[r²SCAN] EuGa₂Te₄ [No. 66]: average volume per atom = 32.9 Å³ per atom
[r²SCAN] BaCo₅Ga₆ [No. 191] (remark: the magnetic order is undecided): maximum local magnetic moment = 1.97 μB, μ_0M_s = 0.00 T, magnitude of the spin polarization at the Fermi level = 0.0 %, lowest energy among non-FM spin configurations, referenced to FM = -2 meV per magnetic atom
[GGA-PBEsol] SrMnSiTe₄ [No. 82]: maximum local magnetic moment = 4.07 μB, μ_0M_s = 0.00 T, lowest energy among non-FM spin configurations, referenced to FM = -27 meV per magnetic atom
[GGA-PBEsol] Tb₂AuGe₆ [No. 38]: crystallographic density Dx = 8.78 g cm⁻³, DOS at EF = 0.27 per eV per atom
[PBEsol, harmonic] Cs₂TeO₃ [No. 157]: softest optical mode frequency at q = 0 in GGA-PBEsol (negative if unstable) = 20 cm^-1, highest zone-centre vibrational frequency in PBEsol neglecting LO–TO splitting = 706 cm^-1, lowest phonon frequency at cell-doubling q-points (PBEsol, negative if imaginary) = 24 cm^-1, PBEsol minimum phonon frequency ω_min (negative if imaginary, otherwise set to 0) = 0 cm^-1, maximum phonon frequency (PBEsol) = 720 cm^-1, mean vibrational frequency calculated with the PBEsol functional = 209 cm^-1
[r2SCAN+U] Sr₂MnPoO₆ [No. 225]: net magnetic moment μ = 0.00 μB/atom
[r2SCANh] CaLaH₅ [No. 160]: average volume per atom = 12.1 Å³ per atom
[LDA against the same mixture] K₄TeI₂ [No. 91], compare: mixture: LDA decomposition energy (compound minus competing-phase mixture) = 110 meV per atom